Calculated properties

| compound | space group | case | functional | result | observed |
|---|---|---|---|---|---|
| ordered ZnTe₀.₇₅Se₀.₂₅ | Pm3̄m, cubic | - | PW91 | density of states within about 0.2 eV of the Fermi level 0.468 states/eV per atom | - |
| TiPdSi2 | Pmn21 | +3% uniaxial strain along [100] | PBE | density of states within about 0.2 eV of the Fermi level 0.457 states/eV per atom; energy relative to the unstrained cell 4.914 meV/atom; uniaxial stress, positive in tension 3.547 GPa | - |
| W2Mo3 | Fmmm | - | RPBE | density of states within about 0.2 eV of the Fermi level 0.539 states/eV per atom | - |
| Fe4N | Pm-3m | spins ferromagnetic | PW91 | density of states within about 0.2 eV of the Fermi level 0.874 states/eV per atom; spin polarisation near the Fermi level -66.89 %; largest spin moment on one atom 2.958 μB | Fe4N (E2_1 cubic, Pm-3m): ordered moment 2.01 μB (for Fe, 3c site) |
| Pt₂CuAu | Fm3̄m, cubic | - | WC | density of states within about 0.2 eV of the Fermi level 0.898 states/eV per atom; mean Fermi velocity 3.277 10⁵ m/s | - |
| AgInBi | Imm2, orthorhombic | on the lattice of AgInSn | PBEsol | density of states within about 0.2 eV of the Fermi level 0.461 states/eV per atom; mean Fermi velocity 9.211 10⁵ m/s; Drude plasma energy (mean over directions) 8.154 eV; resistivity times mean free path, ρλ (mean over directions) 9.037 10⁻¹⁶ Ω m² | - |
| ordered Cs₀.₅Rb₀.₅ | P4/mmm, tetragonal | -3.6% biaxial strain in the (001) plane | PBE | density of states within about 0.2 eV of the Fermi level 0.998 states/eV per atom; mean Fermi velocity 4.755 10⁵ m/s | - |
| Hf₂Zr₂AuCu | C2/m, monoclinic | -1.5% biaxial strain in the (010) plane | PBEsol | density of states within about 0.2 eV of the Fermi level 0.561 states/eV per atom; energy relative to the unstrained cell 5.499 meV/atom; mean in-plane stress, positive in tension -2.994 GPa | - |
| Hg₄Sb | R3̄m, rhombohedral | - | r2SCAN | density of states within about 0.2 eV of the Fermi level 0.354 states/eV per atom | - |
| Ga₂AlBN₂As₂ | P3m1, trigonal | - | r²SCAN+rVV10 | density of states within about 0.2 eV of the Fermi level 0.065 states/eV per atom | - |
| TiCrN₂ | P3m1, trigonal | - | PBE | density of states within about 0.2 eV of the Fermi level 0.670 states/eV per atom; mean Fermi velocity 3.309 10⁵ m/s; spin polarisation near the Fermi level -17.45 %; largest spin moment on one atom 2.001 μB | - |
| CsGaRe2O6 | P4/mmm | +2.25% shear strain between [100] and [001] | PBEsol | density of states within about 0.2 eV of the Fermi level 0.568 states/eV per atom; energy relative to the unstrained cell 1.124 meV/atom; shear stress 1.203 GPa | - |